DFT results

According to DFT-HSE06, a (100)-oriented AlCu2TeSe2 surface (space group Cmc21) (17.7 Å film) has a WF of 5.88 eV.
According to DFT-PBEsol, a (100)-oriented VWO4 surface (space group Pmn21) (7.0 Å film) (remark: doubtful) has a WF of 4.50 eV.
At the DFT-HSE06 level, a (101)-oriented In3Y6O2 surface (space group I4/mmm) (13.7 Å film) shows a WF of 2.62 eV.
At the r²SCAN+rVV10 level, a (100)-oriented Pd4Sr2P3 surface (space group I-4m2) (6.3 Å film) shows a WF of 3.94 eV.
According to DFT-PBEsol, a (100)-oriented orthorhombic CuSrO2 surface (7.2 Å film) (remark: doubtful) has a WF of 2.12 eV.
At the DFT-HSE06 level, a (010)-cut slab of AlTa3 (about 10 Å thick (on the ordered crystal's own axes), with Ga for the outermost Al) shows a WF of 4.49 eV.
At the DFT-r2SCAN level, a (100)-oriented InAuCa surface (space group Pnma) (3.6 Å film) shows a WF of 2.86 eV.
At the DFT-r2SCAN level, a (100)-oriented Sn2Au3Pd2 surface (space group C2/m) (9.2 Å film) shows a WF of 4.58 eV.
According to DFT-PBEsol, a (11-20)-oriented VInMgCl6 surface (space group P312) (9.5 Å film) has a WF of 5.45 eV.
At the DFT-HSE06 level, the (11-20) surface of Hf2CSn (space group R3m) (8.2 Å film) shows a WF of 3.71 eV.
According to DFT-PBEsol, a (110)-oriented AlZn4Pd5 surface (space group P4/mmm) (6.6 Å film) has a WF of 4.85 eV.
At the vdW-DF-cx level, a (110)-oriented AlPt2Hf2Sb surface (space group I-42d) (4.4 Å film) shows a WF of 3.82 eV.
According to HSE12s, a (010)-oriented Au4PdSc surface (space group C2/m) (12.9 Å film) has a WF of 4.70 eV.
According to WC, a (11-20)-oriented AlPt6Ba2P surface (space group R-3m) (9.8 Å film) has a WF of 4.10 eV.
According to DFT-PBEsol, a (110)-oriented SnIrHf surface (space group F-43m) (8.9 Å film) has a WF of 4.14 eV.
According to DFT-r2SCAN, a (100)-oriented Ir2SrSi2 surface (space group I4/mmm) (12.3 Å film) has a WF of 4.06 eV.